First-principles data

GGA-PBEsol run on orthorhombic La4RhAg3 in Pmm2 (remark: doubtful: the k-mesh, or the interpolation on it, may be too coarse) finished: lattice parameter along the a axis = 3.965 Å, lattice parameter b = 4.817 Å, unit-cell edge length c = 10.99 Å
r2SCAN+D3(BJ) run on MgAg2SiS4 in I-42m finished: atomic volume = 21.3 Å³ per atom
r2SCAN meta-GGA run on orthorhombic RbNa2AuO2 in Pnnm, (001) slab, film thickness 10.1 Å finished: valence band maximum below the vacuum level = 3.18 eV
DFT-LDA run on Au2Al, thin (110)-oriented layer, approx. thickness 10 Å, Cu instead of the outermost Au finished: work function = 4.68 eV
r2SCAN meta-GGA run on cubic Ti6Ir7Al16 in Fm-3m, Pd_Ir (site 1 of 2), 1 in every 7 substituted finished: lattice parameter along the a axis = 12.09 Å, average nearest-neighbor distance at the 8-coordinate dopant site = 2.546 Å, volume change per atom = 0.293 %
GGA-PBEsol run on tetragonal YSc2ZrSb2 in I4mm, (100) slab, film thickness 6.2 Å finished: work function = 3.35 eV
GGA-PBEsol run on tetragonal ScZrBi in P4/nmm, (001) slab, film thickness 7.9 Å finished: average DOS within approximately ±0.2 eV of the Fermi level = 0.859 states/eV per atom
r2SCAN+rVV10+SOC run on LaRhAsO in P4/nmm finished: average DOS within approximately ±0.4 eV of the Fermi level = 0.460 states/eV per atom
HSE06 hybrid DFT run on La8RhGe5 in I-4 finished: average DOS within approximately ±0.4 eV of the Fermi level = 0.361 states/eV per atom
rVV10 run on rhombohedral In3Te4 in R-3m, Re_In (site 2 of 2), 1 in every 12 substituted (remark: doubtful: the cell isn't fully relaxed) finished: average DOS within approximately ±0.4 eV of the Fermi level = 0.426 states/eV per atom
HSE06 hybrid DFT run on tetragonal Na2MnSnSe4 in I-4 finished: computed largest spacing between adjacent energy levels near the Fermi level = 2.346 eV, computed energy of the lowest unoccupied state relative to the highest occupied state = 2.346 eV, maximum atom-resolved spin moment = 4.498 μB
LAK run on rhombohedral CdPbO3 in R-3, (0001) slab, film thickness 10.0 Å finished: electron affinity = 5.33 eV